{"compound": "hexagonal YPtP (yttrium platinum phosphide)", "space_group": "P-6m2", "method": "PBEsol", "C13 [GPa]": 83.45, "C33 [GPa]": 155.4, "C44 [GPa]": 59.94, "VRH Poisson's ratio": 0.325, "longitudinal wave speed cL in a polycrystal [km/s]": 4.755, "shear sound speed (polycrystalline) [km/s]": 2.420}
{"compound": "hexagonal BeSe (beryllium selenide)", "space_group": "P63/mmc", "system": "under an applied pressure of 6 GPa", "method": "HLE16", "reciprocal of the direction-averaged inverse hole effective mass [m_0]": 0.420}
{"compound": "C3H5AuFN", "space_group": "P21/m", "method": "HSE06+D3(BJ)", "remark": "doubtful", "CBM effective mass [m_0]": 1.58}
{"compound": "cubic MnZnGa4O8 (manganese zinc gallium oxide)", "space_group": "F-43m", "system": "-1% biaxial strain parallel to (111)", "method": "r²SCAN", "largest local spin magnetic moment μ_spin [Bohr magnetons]": 4.453, "E_strain [meV/atom]": 2.457, "mean in-plane stress σ∥ (positive = tensile) [GPa]": -3.638}
{"compound": "α-tetrathiafulvalene (C6H4S4)", "space_group": "P21/c", "method": "rVV10", "min. optical phonon freq. at Γ (imag. as negative) [cm-1]": 40.46}
{"compound": "monoclinic BeCu2SiTeSe3", "space_group": "Pm", "method": "PBEsol", "atomic volume [Å3/atom]": 20.9}
{"compound": "Magnéli phase W10O29", "system": "shear strain of +3.6% between the [001] and [010] directions", "method": "r²SCAN", "remark": "doubtful: the result may have an error that comes from the set-up or the analysis", "longest O–X distance (X = first-shell neighbor) [Å]": 2.233}
{"compound": "tetragonal Cu2MoSe4 (copper molybdenum selenide)", "space_group": "I-42m", "system": "shear strain of +2.4% between the [100] and [001] directions", "method": "rev-vdW-DF2", "median photon energy of the optical transitions [eV]": 3.024, "E_strain [meV/atom]": 0.473, "shear stress [GPa]": 0.286}
{"compound": "orthorhombic C2Cl4N3P", "space_group": "Cmcm", "method": "rVV10", "remark": "doubtful", "CBM effective mass [m_0]": 3.62}
{"compound": "cubic ordered Zr0.75Ti0.25Se2", "space_group": "P-43m", "method": "PBEsol", "min. optical phonon freq. at Γ (imag. as negative) [cm-1]": -41.17}
{"compound": "monoclinic LiScZrCoCu2Al3", "space_group": "Pm", "method": "PET-OMat-S (machine-learned potential)", "bulk modulus B [GPa]": 93}
{"compound": "Ba2Ag2HfS5", "space_group": "C2/m", "method": "r²SCAN", "bulk modulus B [GPa]": 61}